Calculated properties

MgV2O6 [P-1]
functional: Meep, on r²SCAN+U with the gap of HSE06
wire-grid polarisation extinction ratio for 248 nm light: 22.4 dB
wire-grid polarizer transmittance at 248 nm: 47 %

paramelaconite (Cu₄O₃)
functional: Meep, on r²SCAN with the gap of HSE06
wire-grid polarisation extinction ratio for 248 nm light: 21.3 dB
wire-grid polarizer transmittance at 248 nm: 52 %

Sc2Au [Pnma]
functional: Meep, on r²SCAN
wire-grid polarisation extinction ratio for 248 nm light: 19.7 dB
wire-grid polarizer transmittance at 248 nm: 46 %

LiMn3O6 [Cm]
functional: Meep, on r²SCAN with the gap of HSE06
wire-grid polarisation extinction ratio for 248 nm light: 31.3 dB
wire-grid polarizer transmittance at 248 nm: 43 %

Ca₃Au₂Bi₂ [Cmmm, orthorhombic]
functional: Meep, on r²SCAN
wire-grid polarisation extinction ratio for 248 nm light: 20.3 dB
wire-grid polarizer transmittance at 248 nm: 43 %

ordered Mg₀.₂₅Cd₀.₅Zn₀.₂₅Te [I-4, tetragonal], gap: HSE06, wavelength: 248, period: 100, width: 30, height: 210
functional: Meep, on r²SCAN with the gap of HSE06
wire-grid polarisation extinction ratio for 248 nm light: 60.6 dB
wire-grid polarizer transmittance at 248 nm: 25 %

Th₂Pd₂In [P4/mbm, tetragonal]
functional: Meep, on r²SCAN
wire-grid polarisation extinction ratio for 248 nm light: 31.2 dB
wire-grid polarizer transmittance at 248 nm: 45 %

NdCu₃Ni₄O₁₂ [Im-3, cubic]
functional: Meep, on r²SCAN
wire-grid polarisation extinction ratio for 248 nm light: 12.3 dB
wire-grid polarizer transmittance at 248 nm: 38 %

Gd(CN₂)Cl [P2₁/m, monoclinic]
functional: Meep, on r²SCAN with the gap of HSE06
wire-grid polarisation extinction ratio for 248 nm light: 2.3 dB
wire-grid polarizer transmittance at 248 nm: 92 %

Pt2Cu5 [C2/m]
functional: Meep, on r²SCAN
wire-grid polarisation extinction ratio for 248 nm light: 18.5 dB
wire-grid polarizer transmittance at 248 nm: 42 %

Pb₂As₃O₆Br [P2₁/m, monoclinic], gap: G0W0, wavelength: 248, period: 100, width: 30, height: 150
functional: Meep, on r²SCAN+rVV10 with the gap of G0W0@r²SCAN
wire-grid polarisation extinction ratio for 248 nm light: 0.3 dB
wire-grid polarizer transmittance at 248 nm: 99 %

Ti₂VO₄ [Fdd2, orthorhombic]
functional: Meep, on r²SCAN+U with the gap of HSE06
wire-grid polarisation extinction ratio for 248 nm light: 10.0 dB
wire-grid polarizer transmittance at 248 nm: 67 %

GaOsO₄ [P2₁/c, monoclinic]
functional: Meep, on r²SCAN with the gap of HSE06
wire-grid polarisation extinction ratio for 248 nm light: 24.2 dB
wire-grid polarizer transmittance at 248 nm: 47 %

FeTiO₃ [P-1, triclinic]
functional: Meep, on r²SCAN+U with the gap of HSE06
wire-grid polarisation extinction ratio for 248 nm light: 18.1 dB
wire-grid polarizer transmittance at 248 nm: 56 %

ScZrRu₂ [Fm-3m, cubic]
functional: Meep, on r²SCAN
wire-grid polarisation extinction ratio for 248 nm light: 31.2 dB
wire-grid polarizer transmittance at 248 nm: 52 %

HfVO₄ [Cmmm, orthorhombic]
functional: Meep, on r²SCAN with the gap of HSE06
wire-grid polarisation extinction ratio for 248 nm light: 27.8 dB
wire-grid polarizer transmittance at 248 nm: 41 %

A-site-ordered perovskite NdCu₃Fe₄O₁₂, gap: own, wavelength: 248, period: 100, width: 30, height: 150
functional: Meep, on r²SCAN+U
wire-grid polarisation extinction ratio for 248 nm light: 12.9 dB
wire-grid polarizer transmittance at 248 nm: 37 %

V₆AlGe [Pm-3, cubic]
functional: Meep, on r²SCAN
wire-grid polarisation extinction ratio for 248 nm light: 27.9 dB
wire-grid polarizer transmittance at 248 nm: 48 %

CaCrO3 [Pnma]
functional: Meep, on r²SCAN with the gap of HSE06
wire-grid polarisation extinction ratio for 248 nm light: 23.4 dB
wire-grid polarizer transmittance at 248 nm: 50 %

Ca₆Au [P2₁/m, monoclinic]
functional: Meep, on r²SCAN
wire-grid polarisation extinction ratio for 248 nm light: 9.4 dB
wire-grid polarizer transmittance at 248 nm: 45 %

Cr₈Tc [I4/mmm, tetragonal]
functional: Meep, on r²SCAN
wire-grid polarisation extinction ratio for 248 nm light: 29.9 dB
wire-grid polarizer transmittance at 248 nm: 60 %

Y₃GaO [Cmcm, orthorhombic]
functional: Meep, on r²SCAN
wire-grid polarisation extinction ratio for 248 nm light: 19.5 dB
wire-grid polarizer transmittance at 248 nm: 44 %

Cu₂GeTe₃ [Imm2, orthorhombic]
functional: Meep, on r²SCAN
wire-grid polarisation extinction ratio for 248 nm light: 28.7 dB
wire-grid polarizer transmittance at 248 nm: 44 %